Compound & Case & Theory & Remark & ⁹¹Zr Fermi contact term A_iso [MHz] \\
\hline
baddeleyite (zirconia) & Y–N defect pair (Y_Zr–N_O), charge +1, spin 1/2, on the O site with 3 Zr at a mean 2.09 Å, about C1 symmetry, nucleus: Zr with 7 O at 2.04 to 2.30 Å, 3.14 Å from the atom with the most spin & DD-PBE0 on HSE06 geometries & the isotropic part is numerically unsure by about 3 MHz; the isotropic part lacks core polarization & -16.7 \\